{"formula": "manganese iron nitride MnFe₃N₄", "sg": "I4̄2m", "xc": "r²SCAN", "net spin moment [μB/atom]": 0.10}
{"formula": "Rh-Zn-In compound RhZnIn₂", "sg": "P6₃/mmc", "xc": "r²SCAN", "reflectance at 450 nm [%]": 48, "reflectance at 550 nm [%]": 52, "reflectance at 633 nm [%]": 50, "reflectance at 650 nm [%]": 49}
{"formula": "K2Hg2NiBr8", "sg": "P-1", "xc": "r²SCAN+U+rVV10", "mean atomic spin moment of nickel including its induced spin density [Bohr magnetons]": 2}
{"formula": "K-Zn compound KZn₁₃", "sg": "Fm3̄c", "xc": "r²SCAN", "reflectance at 450 nm [%]": 69, "reflectance at 550 nm [%]": 69, "reflectance at 633 nm [%]": 71, "reflectance at 650 nm [%]": 72}
{"formula": "SrCdBiH", "sg": "P4/nmm", "xc": "r²SCAN shifted to the HSE06 gap + SOC", "calculated blueshift of the absorption onset from the bandgap [eV]": 0.58, "threshold energy for direct absorption of 10 per micrometer [eV]": 1.63, "direct optical absorption coefficient α at λ = 589 nm [per μm]": 28, "η_max of an ideal 0.5 μm thick solar cell (direct transitions only) [%]": 5.7}
{"formula": "Hf-Pt-Au compound Hf₆PtAu", "sg": "Pm3̄", "xc": "r²SCAN", "electric field gradient V_zz at Hf [×10²¹ V/m²]": 27.4, "EFG asymmetry parameter η at the Hf site": 0.32, "magnitude of the Hf quadrupole coupling constant [MHz]": 2236, "highest Hf NQR frequency [MHz]": 474, "electric field gradient V_zz at Pt [×10²¹ V/m²]": 0.00, "electric field gradient V_zz at Au [×10²¹ V/m²]": 0.00}
{"formula": "barium platinum gold antimonide BaPtAuSb₂", "sg": "P2₁/m", "case": "121Sb Mössbauer parameters", "xc": "r²SCAN+rVV10", "⟨δ⟩ relative to InSb [mm/s]": -0.54}
{"formula": "Mg-Pd-Bi compound MgPd₂Bi", "sg": "Fm3̄m", "xc": "r²SCAN", "optical absorption per unit volume of a small spherical particle in water between 400 and 700 nm [μm²/μm³]": 15, "optical absorption per unit volume of a small spherical particle in water between 700 and 1350 nm [μm²/μm³]": 6.9}
{"formula": "palladium gold antimonide PdAuSb₂", "sg": "P3̄m1", "xc": "r²SCAN", "average volume per atom [A^3/atom]": 22.2}
{"formula": "C₁₄H₉ClN₂O₂", "sg": "P2₁", "xc": "r²SCAN+rVV10", "shear modulus of elasticity [GPa]": 4.2, "E-modulus [GPa]": 11.4, "Poisson ratio (ν)": 0.34, "theoretical density [g/cm^3]": 1.58, "bulk modulus (K) [GPa]": 11.3, "universal elastic anisotropy index": 7.9}
{"formula": "Ba₆BiSi₂", "sg": "Immm", "xc": "r²SCAN", "net spin moment [μB/atom]": 0.08}
{"formula": "lithium gallium molybdenum oxide LiGaMo₂O₈", "sg": "P1̄", "xc": "r²SCAN", "average net Bader charge per Li atom [e]": 0.92, "average net Bader charge per Ga atom [e]": 2.09, "average net Bader charge per Mo atom [e]": 2.77, "average net Bader charge per O atom [e]": -1.07}